Computed values

## CuZn2(PO4)2 (#2)
DFT-r2SCAN results
electron mass (at 2° from a): 11 m_e

## TlIn2GaCl6 (#146)
r2SCAN+rVV10 results
electron mass (in the ab plane): 0.71 m_e
electron mass (along c): 1.1 m_e

## Na3Ag3CdCl8 (#166)
DFT-r2SCAN results
electron mass (in the ab plane): 0.40 m_e
electron mass (along c): 0.39 m_e

## AgInF4 (C2/c)
DFT-r2SCAN results
electron mass (at 19° from a): 0.45 m_e
electron mass (along b): 0.47 m_e
electron mass (at 19° from the normal to the ab plane): 0.49 m_e